First-principles data

compound & space group & case & functional & remark & result \\
\hline
(11-20) ordered YTe$_{0.5}$S$_{0.5}$ surface & P6$_3$/mmc & slab thickness = 10.0 Å & HSE06 & - & N(E) within ~0.2 eV of E$_F$ 0.489 states/eV per atom \\
Au2AgPd7Sn2 & Cm & - & r2SCAN & doubtful: it includes the strain energy of another functional's geometry & formation energy -0.3 eV/atom \\
Sr$_2$CuO$_3$ (strontium copper oxide) & Immm & Bi substitutional on Sr (BiSr), substitution level 1/10 & r²SCAN+SOC & doubtful: it includes the strain energy of another functional's geometry & substitution energy 4.9 eV \\
Ti$_3$Sb (titanium antimonide) & I4/mmm & neutral Ti vacancy defect (VTi) (site 2 of 2), periodic cell with 36 atoms & PBEsol & - & N(E) within ~0.4 eV of E$_F$ 1.324 states/eV per atom; total spin magnetic moment of the cell 0.001 μB; largest single-site spin moment (m$_{max}$) 0.000 μB \\